Simulation summary

At the ωB97M-V/SMD//B3LYP-D4 level, aqueous Al(OH)2(H2O)-AsH2 (before any attack on the bond shown by the dash) shows a Wiberg bond index of the Al–As bond to the leaving group of 0.82, an IAO atomic charge at the Al centre of 1.34 e, a leaving-arsenic IAO charge of -0.32 e, a highest occupied molecular orbital (HOMO) energy of -8.456 eV and an energy of the lowest unoccupied molecular orbital (which may be diffuse) of 0.601 eV.